{"compound": "Y₂(CN₂)NCl", "space_group": "Cmmm", "method": "HSE06", "theoretical energy band gap [eV]": 2.99}
{"compound": "CaPb2S3", "space_group": "C2/m", "system": "(131) surface", "method": "r2SCAN+rVV10", "E_surf [J/m2]": 0.43}
{"compound": "Pt₆B", "space_group": "C2/c", "method": "r2SCAN", "magnetization M [Bohr magnetons per atom]": 0.00}
{"compound": "Cu₆Mg₃Zn₄Al₄Se₁₆", "space_group": "P1", "method": "r2SCAN", "theoretical energy band gap [eV]": 1.09}
{"compound": "YCu₂O₄", "space_group": "C2/c", "method": "r2SCAN+U+rVV10", "mean atomic volume [Å³ per atom]": 10.8}
{"compound": "Ba3Pt2ZrO9", "space_group": "P63/mmc", "method": "r2SCAN", "formation energy per atom [eV atom⁻¹]": -2.38}
{"compound": "GdCuHg10Se4S8", "space_group": "P1", "method": "r2SCAN+rVV10", "remark": "the magnetic order is undecided", "largest site-resolved magnetic moment [μ_B]": 6.97, "Js [T]": 0.13, "energy change from FM to the most stable non-FM ordering [meV per magnetic atom]": 0.0}
{"compound": "BiCu16Hg8Si7Te31I", "space_group": "Cm", "method": "r2SCAN", "formation energy per atom [eV atom⁻¹]": -0.14}
{"compound": "RbBiS2", "space_group": "R-3m", "method": "r2SCAN+rVV10", "D_calc [g/cm3]": 5.25, "energy relative to competing phases [meV/atom]": -54, "cohesion energy [eV atom⁻¹]": 3.32}
{"compound": "KNa₇Ba₄Mg₄(PO₄)₈", "space_group": "P1", "method": "HSE06", "theoretical energy band gap [eV]": 7.02}
{"compound": "In2(CN2)3", "space_group": "P6322", "method": "HSE06", "theoretical direct gap Eg^dir [eV]": 3.27, "theoretical band-gap energy (incl. SOC) [eV]": 3.26}
{"compound": "KSr₂HfTi₂ON₅", "space_group": "P4/nmm", "method": "r2SCAN", "shear modulus G [GPa]": 46, "E-modulus [GPa]": 121}